{"compound": "RhCp(CO) adsorbed on Rh(100)", "method": "rev-vdW-DF2", "remark": "a ligand is bound by another atom than usual; an adsorbate's ring lies on the surface, and has nearly left its metal", "minimum Rh(ads)-Rh(surf) bond distance [Å]": 2.50, "shortest C-Rh distance (adsorbate C, surface Rh) [Å]": 2.00, "d_Rh–C of the adsorbed species [Å]": 2.04, "longest carbon-carbon bond length in the adsorbate [Å]": 1.48, "d_Rh–O of the adsorbed species [Å]": 2.24, "d_C–O of the adsorbed species [Å]": 1.23}